DFT results

rock salt GaN with Sc on 4.17% of the cation sites, stress-free, one quasi-random Ga46Sc2N48 cell / DFT-PBEsol (remark: the same calculation in r2SCAN+rVV10 missed its lab check) / energy referenced to the wurtzite polymorph: 781.7 meV per formula unit
layered hexagonal (held flat) AlN with B on 4.17% of the cation sites, stress-free, one quasi-random Al46B2N48 cell / DFT-PBEsol (remark: not checked against measurements) / energy referenced to the wurtzite polymorph: 224.5 meV per formula unit
zincblende ZnO with 25% Cd cation substitution, zero pressure, one Zn36Cd12O48 SQS / DFT (LDA) (remark: not checked against measurements) / energy referenced to the wurtzite polymorph: 17.4 meV per formula unit
B1-phase Al0.75Sc0.25N with Ca occupying 4.17% and Zr occupying 4.17% of cation sites, zero pressure, one Al32Sc12Zr2Ca2N48 SQS / HSE06 on r²SCAN+rVV10 geometries (remark: the same calculation in r2SCAN+rVV10 missed its lab check) / energy referenced to the wurtzite polymorph: 154.4 meV per formula unit
rock salt GaN with Hf on 6.25% of the cation sites and compensating vacancies on 2.08% of the cation sites, stress-free, one quasi-random Ga44Hf3N48 cell / DFT (r2SCAN) (remark: the same calculation in r2SCAN+rVV10 missed its lab check) / energy referenced to the wurtzite polymorph: 773.8 meV per formula unit
planar-constrained hexagonal h-GaN with 25% of the cations replaced by Mg and 25% by Si, zero pressure, one Ga24Mg12Si12N48 SQS / DFT-PBEsol (remark: not checked against measurements) / energy referenced to the wurtzite polymorph: 371.1 meV per formula unit
B1-phase ZnO with Li occupying 8.33% and Ga occupying 8.33% of cation sites, zero pressure, one Zn40Li4Ga4O48 SQS / HSE06 on r²SCAN+rVV10 geometries (remark: the same calculation in r2SCAN+rVV10 missed its lab check) / energy referenced to the wurtzite polymorph: 192.8 meV per formula unit
La-doped AlN in the planar-constrained layered hexagonal phase (8.33% overall cation substitution, dopants only in every other (0001) plane), Al44La4N48 cell at its equilibrium lattice parameters / HSE06 on r²SCAN+rVV10 geometries (remark: not checked against measurements) / energy referenced to the wurtzite polymorph: 318.2 meV per formula unit